Simulation summary

PET-OMat-S+D3(BJ) (machine-learned potential) gives NaTaSe2 (P-6m2) an average lattice thermal conductivity at 300 K of 6.276 W/(m K), a phonon thermal conductivity κph in the plane normal to c at 300 K of 7.576 W/(m K), a lattice thermal conductivity in the c direction at 300 K of 3.677 W/(m K) and a mean phonon thermal conductivity κph at 300 K, excluding phonon-isotope scattering of 6.375 W/(m K).

PET-MAD-S 1.6 (machine-learned potential) predicts that Al3NPAs (Imm2, orthorhombic) (under an applied pressure of 7.5 GPa) has an average lattice thermal conductivity at 300 K of 36.30 W/(m K) and a mean phonon thermal conductivity κph at 300 K, excluding phonon-isotope scattering of 36.30 W/(m K).

PET-MAD-S 1.6 (machine-learned potential) predicts that Al6Mg2CaC6 (P-31m, trigonal) has an average lattice thermal conductivity at 300 K of 12.49 W/(m K), a phonon thermal conductivity κph in the plane normal to c at 300 K of 14.21 W/(m K), a lattice thermal conductivity in the c direction at 300 K of 9.059 W/(m K) and a mean phonon thermal conductivity κph at 300 K, excluding phonon-isotope scattering of 12.70 W/(m K).

PET-OMAD-S (machine-learned potential) gives GeSiO4 (Cmmm, orthorhombic) (under an applied pressure of 8 GPa) an average lattice thermal conductivity at 300 K of 61.26 W/(m K) and a mean phonon thermal conductivity κph at 300 K, excluding phonon-isotope scattering of 65.00 W/(m K).

DFT-r2SCAN gives beta-gallium nitride an average lattice thermal conductivity at 300 K of 220.9 W/(m K) and a mean phonon thermal conductivity κph at 300 K, excluding phonon-isotope scattering of 316.5 W/(m K). Experimentally, GaN (P63mc) has a thermal conductivity of 2 W/(cm K), or 200 W/(m K) (300 K).

DFT-PBEsol predicts that SnRbAs (P3m1, trigonal) has an average lattice thermal conductivity at 300 K of 2.212 W/(m K), a phonon thermal conductivity κph in the plane normal to c at 300 K of 2.460 W/(m K), a lattice thermal conductivity in the c direction at 300 K of 1.717 W/(m K) and a mean phonon thermal conductivity κph at 300 K, excluding phonon-isotope scattering of 2.231 W/(m K).

PET-OMAD-S (machine-learned potential) predicts that Au2O3 (gold(III) oxide) (Fdd2, orthorhombic) has an average lattice thermal conductivity at 300 K of 32.67 W/(m K) and a mean phonon thermal conductivity κph at 300 K, excluding phonon-isotope scattering of 32.69 W/(m K).

PET-OMat-S+D3(BJ) (machine-learned potential) predicts that ZrSr6O8 (Fm-3m, cubic) (under an applied pressure of 6 GPa) has an average lattice thermal conductivity at 300 K of 7.948 W/(m K) and a mean phonon thermal conductivity κph at 300 K, excluding phonon-isotope scattering of 7.981 W/(m K).